First-principles data

A Ga atom (bonded to 5 O; 3.85 Å from the defect) at interstitial H (charge -1; as a hydroxyl; nearest metals Ga at 2.6 Å, In at 2.7 Å, Ga at 2.8 Å, Ga at 3.1 Å and Ga at 3.2 Å) in amorphous In-Ga oxide (In:Ga = 1:5) was studied in DFT-r2SCAN (remark: not checked against measurements; a learned potential made the glass; metals trap two of the electrons, and in HSE06 such forms are almost never as stable as charge +1; includes a lasting rearrangement of the glass; without the cell's charged background, about 0.2 eV higher per unit of positive charge; with the core hole its sign may differ), where its initial-state Ga 1s core-level shift (CLS) from the mean Ga binding energy in the defect-free film equals -0.14 eV and its initial-state ΔBE(Ga 1s) vs. the same atom without the defect equals 0.05 eV.
A Ga atom (with a share of the trapped electrons; neighbours O at 1.93, 1.95 and 1.97 Å; nearest metal Zn at 2.60 Å; 1.29 Å from the defect) at an O vacancy (charge 0; the missing O was bonded to 2 Ga and 1 Zn; nearest metals Ga at 1.3 Å, Zn at 1.8 Å, Ga at 2.4 Å, Ga at 2.9 Å and Zn at 3.5 Å) in amorphous Ga-Zn-O with Ga:Zn = 5:1 was studied in DFT-r2SCAN (remark: not checked against measurements; a learned potential made the glass; with the core hole its sign may differ), where its initial-state Ga 1s core-level shift (CLS) from the mean Ga binding energy in the defect-free film equals -0.24 eV and its initial-state ΔBE(Ga 1s) vs. the same atom without the defect equals 0.10 eV.
Within DFT-r2SCAN, a Ga atom (bonded to 4 O; 3.64 Å from the defect) at an O vacancy with one H 4.0 Å away (charge -1; as H on metal; the missing O was bonded to 2 Ga and 2 Zn; the metals nearest to the vacant site are Ga at 1.3 Å, Zn at 1.8 Å, Zn at 2.1 Å, Zn at 3.2 Å and Zn at 3.4 Å) in amorphous Ga-Zn oxide (Ga:Zn = 1:1) (remark: not checked against measurements; a learned potential made the glass; metals trap two of the electrons; without the cell's charged background, about 0.2 eV higher per unit of positive charge; with the core hole its sign may differ) is found to have an initial-state Ga 1s core-level shift (CLS) from the mean Ga binding energy in the defect-free film of -0.18 eV and an initial-state ΔBE(Ga 1s) vs. the same atom without the defect of -0.10 eV.
Within DFT-r2SCAN, a Ga atom (bonded to 4 O; 3.27 Å from the defect) at an O vacancy (charge +2; the missing O was bonded to 3 Ga; nearest metals Ga at 2.5 Å, Ga at 3.3 Å, Zn at 3.3 Å, Zn at 3.4 Å and Ga at 3.5 Å) in amorphous Ga-Zn-O with Ga:Zn = 2:1 (remark: not checked against measurements; a learned potential made the glass; includes a lasting rearrangement of the glass; without the cell's charged background, about 0.2 eV higher per unit of positive charge; with the core hole its sign may differ) is found to have an initial-state Ga 1s core-level shift (CLS) from the mean Ga binding energy in the defect-free film of 0.82 eV and an initial-state ΔBE(Ga 1s) vs. the same atom without the defect of 0.47 eV.
A Ga atom (bonded to 5 O; 3.22 Å from the defect) at an O vacancy with one H 3.5 Å away (charge -1; as H on metal; the missing O was bonded to 1 In and 2 Ga; the metals nearest to the vacant site are In at 1.5 Å, Ga at 1.7 Å, In at 2.6 Å, Ga at 2.9 Å and Ga at 3.2 Å) in amorphous In-Ga-Zn oxide (In:Ga:Zn = 1:2:1) was studied in DFT-r2SCAN (remark: not checked against measurements; a learned potential made the glass; metals trap two of the electrons, and in HSE06 such forms are almost never as stable as charge +1; without the cell's charged background, about 0.2 eV higher per unit of positive charge; with the core hole its sign may differ), where its initial-state Ga 1s core-level shift (CLS) from the mean Ga binding energy in the defect-free film equals -0.60 eV and its initial-state ΔBE(Ga 1s) vs. the same atom without the defect equals -0.10 eV.
Within DFT-r2SCAN, a Ga atom (with a share of the trapped electrons; neighbours O at 1.84, 1.89 and 1.94 Å; nearest metal In at 2.74 Å; 1.8 Å from the defect) at an O vacancy (charge 0; the missing O was bonded to 2 In and 1 Ga; nearest metals In at 1.8 Å, Ga at 1.8 Å, In at 2.5 Å, Ga at 3.6 Å and Ga at 3.6 Å) in amorphous In-Ga-O with In:Ga = 1:2 (remark: not checked against measurements; a learned potential made the glass; with the core hole its sign may differ) is found to have an initial-state Ga 1s core-level shift (CLS) from the mean Ga binding energy in the defect-free film of 0.08 eV and an initial-state ΔBE(Ga 1s) vs. the same atom without the defect of 0.35 eV.
A Ga atom (neighbours O at 1.89, 1.89, 1.94, 2.04 and 2.04 Å; nearest metal Ga at 3.08 Å; 3.77 Å from the defect) at interstitial H (charge +1; as a hydroxyl; nearest metals In at 2.6 Å, In at 2.8 Å, In at 2.8 Å, Ga at 3.3 Å and In at 3.6 Å) in amorphous In-Ga oxide (In:Ga = 2:1) was studied in DFT-r2SCAN (remark: not checked against measurements; a learned potential made the glass; without the cell's charged background, about 0.2 eV higher per unit of positive charge; with the core hole its sign may differ), where its initial-state Ga 1s core-level shift (CLS) from the mean Ga binding energy in the defect-free film equals 0.12 eV and its initial-state ΔBE(Ga 1s) vs. the same atom without the defect equals -0.30 eV.
A Ga atom (bonded to 5 O; 2.96 Å from the defect) at interstitial H (charge +1; as a hydroxyl; nearest metals Ga at 2.3 Å, Zn at 2.5 Å, In at 2.6 Å, Ga at 3.0 Å and In at 3.2 Å) in amorphous InGaZnO_x (In/Ga/Zn molar ratio 2/3/1) was studied in DFT-r2SCAN (remark: not checked against measurements; a learned potential made the glass; without the cell's charged background, about 0.2 eV higher per unit of positive charge; with the core hole its sign may differ), where its initial-state Ga 1s core-level shift (CLS) from the mean Ga binding energy in the defect-free film equals 0.62 eV and its initial-state ΔBE(Ga 1s) vs. the same atom without the defect equals 0.07 eV.
Within DFT-r2SCAN, a Ga atom (bonded to 5 O; 3.45 Å from the defect) at an O vacancy holding two H (charge 0; as two H on metals; the missing O was bonded to 1 In, 1 Ga and 1 Zn; nearest metals Ga at 1.7 Å, Zn at 2.1 Å, In at 2.3 Å, Ga at 3.3 Å and Ga at 3.7 Å) in amorphous InGaZnO_x (In/Ga/Zn molar ratio 1/4/1) (remark: not checked against measurements; a learned potential made the glass; with the core hole its sign may differ) is found to have an initial-state Ga 1s core-level shift (CLS) from the mean Ga binding energy in the defect-free film of -0.17 eV and an initial-state ΔBE(Ga 1s) vs. the same atom without the defect of 0.08 eV.
A Ga atom (bonded to 5 O; 3.45 Å from the defect) at interstitial H (charge +1; as a hydroxyl; nearest metals Zn at 2.5 Å, Ga at 2.7 Å, In at 2.8 Å, Zn at 3.0 Å and Zn at 3.1 Å) in amorphous InGaZnO_x (In/Ga/Zn molar ratio 1/3/6) was studied in DFT-r2SCAN (remark: not checked against measurements; a learned potential made the glass; without the cell's charged background, about 0.2 eV higher per unit of positive charge; with the core hole its sign may differ), where its initial-state Ga 1s core-level shift (CLS) from the mean Ga binding energy in the defect-free film equals -0.20 eV and its initial-state ΔBE(Ga 1s) vs. the same atom without the defect equals 0.00 eV.